Calculated properties

Calculations on fluorinated wz-ZnO(101̄0) (11.9 F/nm²) with adsorbed ZrCl₄ (molecularly adsorbed at 0.75 per nm²) with r2SCAN+rVV10 (remark: the surface is metastable, as it has a lower form; at best metastable, as a reacted form is lower in r2SCAN+rVV10; a bond of the surface opens) yield a deformation energy of the surface of 4.01 eV, a deformation energy of the adsorbate of 2.86 eV, an interaction energy of the deformed adsorbate and surface of -9.37 eV, a nonlocal dispersion term of the adsorption energy of -0.80 eV, a zero-point energy change on adsorption of 0.04 eV and a highest harmonic wavenumber of the adsorbate of 514 cm-1.

With rev-vdW-DF2, we obtain for the CH(a) + O(a) → OH(a) + C(a) step at the ruthenium (101̄1) surface (remark: not checked against measurements) a reaction energy (each species adsorbed separately) of 0.47 eV.

With transition-state theory on RPBE, we obtain for an individual H atom on the (100) surface of Ni (remark: the same calculation in r2SCAN+rVV10 missed its lab check on barriers; only a scale, as the barrier is under 3 kT) a rate per path of hopping in the easiest direction (25 °C) of 9.4e+10 s⁻¹, a rate per path of hopping in the easiest direction (100 °C) of 2.3e+11 s⁻¹, a rate per path of hopping in the easiest direction (250 °C) of 6e+11 s⁻¹ and a rate per path of hopping in the easiest direction (400 °C) of 9.9e+11 s⁻¹.

Calculations on Ir(111) under a methylated silica monolayer that faces it with 4 metal-bound oxygens per Si8O12 cell (low-k dielectric model) with RPA (remark: not checked against measurements; an idealized interface; sensitive to the k-points) yield an energy gained as the hydroxylated monolayer bonds to the metal and releases H2 (positive if favorable) of -0.346 J/m².

Calculations on gaseous ZrCl2I⁺ (singlet, cation of: dichloroiodozirconium) with ωB97X-D3(BJ) yield a harmonic wavenumber (mode 1 of 6 in ascending order) of 75 cm-1, a harmonic wavenumber (mode 2 of 6 in ascending order) of 87 cm-1, a harmonic wavenumber (mode 3 of 6 in ascending order) of 105 cm-1, a harmonic wavenumber (mode 4 of 6 in ascending order) of 298 cm-1, a harmonic wavenumber (mode 5 of 6 in ascending order) of 467 cm-1 and a harmonic wavenumber (mode 6 of 6 in ascending order) of 488 cm-1.

Calculations on a C atom (bonded to 2 H, O and C; C-O 1.44 Å, C-C 1.51 Å; one of 3 alike) of intact adsorbed Si(OEt)4 on clean Si(100)-p(2×2) with buckled dimers (0.85 nm⁻² coverage) with r2SCAN+rVV10 (remark: at best metastable, as a reacted form is lower) yield a shortest bond length C-H of 1.09 Å, a longest bond length C-H of 1.10 Å and a height above the adsorbate-free surface's top heavy atom of 3.4 Å.

With r2SCAN+SOC + Boltzmann transport with a constant relaxation time, we obtain for antiperovskite CInSc₃ (relaxed using the r2SCAN functional) (remark: the same calculation in r2SCAN missed its lab check on Hall coefficients for a constant mean free path; its Fermi surface is small, so slight doping could change this greatly) an ordinary weak-field Hall coefficient at 295 K (negative if electron-like) of -177 ×10⁻¹⁰ m³/C.

Calculations on Mo(CO)6 adsorbed on a full inhibitor layer of isopropanol (bound by iPrOH + OH* → C3H7O* + H2O; 3.6 per nm²), less one molecule per cell, on a-Al₂O₃ slab with 7.2 surface OH per nm² (1.11 nm² periodic slab, gas held at 10 Pa) with transition-state theory on ωB97M-V//r2SCAN+rVV10 (remark: not checked against measurements; one patch of a glass that a learned potential made; the slab has a lower form; with estimated vibrations) yield a log10 of the equilibrium fractional coverage by the intact molecule, ignoring reactions (250 °C) of -5.9.